Simulation summary

Q: What does r2SCAN meta-GGA give for an O atom (bonded to 2 In and 1 Ga; 2.91 Å from the defect) at interstitial H (charge -1; as a hydroxyl; nearest metals Zn at 2.6 Å, In at 2.8 Å, In at 2.8 Å, Zn at 2.9 Å and Zn at 3.1 Å) in amorphous InGaZnO4 of low density (4.75 g/cm³) (remark: not checked against measurements; a learned potential made the glass; it may ionize in a larger cell; metals trap two of the electrons, and in HSE06 such forms are almost never as stable as charge +1; without the cell's charged background, about 0.2 eV higher per unit of positive charge; with the core hole its sign may differ)?
A: The O 1s binding energy shift in the initial-state approximation, relative to the O mean in the pristine film is 0.02 eV and the initial-state oxygen 1s core-electron binding energy minus that of the same atom without the defect is -0.07 eV.